Calculated properties

With PBE, we obtain for Fe4MnPtPd2 in Pmmm (2 + 2 superlattice) (remark: doubtful: it includes the strain energy of another functional's geometry) a formation energy per atom of 0.04 eV atom⁻¹.
With PBE, we obtain for PdPtGeSi in Pmn2₁ (periodic 2/2 multilayer) (remark: doubtful: it includes the strain energy of another functional's geometry) a formation energy per atom of -0.52 eV atom⁻¹.
Calculations on Ba₄BiSb in P4/mmm (periodic 2/2 multilayer) with WC yield a formation energy per atom of -0.95 eV atom⁻¹.
With PBE, we obtain for MgCd₃S₄ in P-43m a formation energy per atom of -0.83 eV atom⁻¹.
With rSCAN, we obtain for Ti2TaNbRu4 in P4/mmm (remark: doubtful: it includes the strain energy of another functional's geometry) a formation energy per atom of -0.56 eV atom⁻¹.
Calculations on CsCuS₂ in Cmcm with r²SCAN yield a formation energy per atom of -0.71 eV atom⁻¹.
Calculations on CaMgAsBr in Pmm2 with PBEsol yield a formation energy per atom of -1.04 eV atom⁻¹.
With PBE, we obtain for Sc₂In₂AlGaN₆ in Cm (periodic 2/2 multilayer) a formation energy per atom of -0.80 eV atom⁻¹.
Calculations on AgCuIn₂Se₂S₂ in P-4 (periodic 2/2 multilayer) with AM05 yield a formation energy per atom of -0.39 eV atom⁻¹.
Calculations on Hf₂Zr₂CN₃ in Cm (periodic 4/4 multilayer) with MS2 (remark: doubtful: it includes the strain energy of another functional's geometry) yield a formation energy per atom of -1.68 eV atom⁻¹.
With SevenNet-0 (machine-learned potential), we obtain for IrNiPtCu₃ in P3m1 (periodic 1/1 multilayer) a formation energy per atom of 0.02 eV atom⁻¹.
With LDA, we obtain for ZrTiCl₂F₂ in P-3m1 (periodic 2/2 multilayer) a formation energy per atom of -2.09 eV atom⁻¹.
Calculations on Hf₆AlSn in Pm-3 with PET-OMat-S (machine-learned potential) yield a formation energy per atom of -0.18 eV atom⁻¹.
With MACE-MPA-0+D3(BJ) (machine-learned potential), we obtain for In₃Ga₃P₅As in Cm (periodic 1/1 multilayer) a formation energy per atom of -0.26 eV atom⁻¹.
With PBEsol, we obtain for BaPtAs in P6₃/mmc (remark: doubtful: it includes the strain energy of another functional's geometry) a formation energy per atom of -0.97 eV atom⁻¹.
With PBEsol, we obtain for MnAs in P6₃/mmc a formation energy per atom of -0.24 eV atom⁻¹. In experiments on MnAs (P63/mmc), the formation enthalpy is -57 kJ/mol (hexagonal, 298 K).
With PET-OMat-S (machine-learned potential), we obtain for EuTl₂ in P6₃/mmc a formation energy per atom of -0.35 eV atom⁻¹.
Calculations on Th₂Sn₃Bi₃ in R-3m (periodic 2/2 multilayer) with r²SCAN yield a formation energy per atom of -0.39 eV atom⁻¹.
Calculations on YScIn₂Al₂N₆ in P3m1 (periodic 1/1 multilayer) with SevenNet-0 (machine-learned potential) yield a formation energy per atom of -0.80 eV atom⁻¹.
Calculations on HfNbVTiSi₈ in Cm (periodic 1/1 multilayer) with PBEsol yield a formation energy per atom of -0.53 eV atom⁻¹.
With PBE, we obtain for chalcopyrite CuAlSe2 in I-42d a formation energy per atom of -0.63 eV atom⁻¹.
Calculations on Be₂Br₃Cl in Cm with LDA (remark: doubtful: it includes the strain energy of another functional's geometry) yield a formation energy per atom of -1.37 eV atom⁻¹.
Calculations on SnTeSe in C2/m with PBE+D3(BJ) yield a formation energy per atom of -0.24 eV atom⁻¹.
Calculations on Zn₃SSeTe in Cm with r²SCAN (remark: doubtful: it includes the strain energy of another functional's geometry) yield a formation energy per atom of -0.77 eV atom⁻¹.
With MACE-MPA-0 (machine-learned potential), we obtain for Na₂GeO₃ in Cmc2₁ a formation energy per atom of -1.93 eV atom⁻¹.
With PET-MAD-S 1.6 (machine-learned potential), we obtain for Cd₄BiAsCl₂ in P3m1 (periodic 2/2 multilayer) a formation energy per atom of -0.41 eV atom⁻¹.
With PET-OMat-S+D3(BJ) (machine-learned potential), we obtain for SbAsS2I2 in P21/m (2 + 2 superlattice) a formation energy per atom of -0.45 eV atom⁻¹.
Calculations on a sheet of TiSe₂ with r²SCAN (remark: doubtful: it includes the strain energy of another functional's geometry) yield a formation energy per atom of -1.28 eV atom⁻¹.
With PBE, we obtain for In₂GaP₂Sb in P3m1 (remark: doubtful: it includes the strain energy of another functional's geometry) a formation energy per atom of -0.15 eV atom⁻¹.
Calculations on AlVO₄ in P6₃mc with optB88-vdW yield a formation energy per atom of -2.80 eV atom⁻¹.
Calculations on CaLaBi in Cmm2 (periodic 2/2 multilayer) with PBE (remark: doubtful: it includes the strain energy of another functional's geometry) yield a formation energy per atom of -0.70 eV atom⁻¹.
Calculations on calcite-type ZnCO₃ with MACE-MPA-0 (machine-learned potential) yield a formation energy per atom of -1.58 eV atom⁻¹. Experimentally, ZnCO3 (R-3c) has a formation enthalpy of -812.78 kJ/mol (smithsonite, 298 K).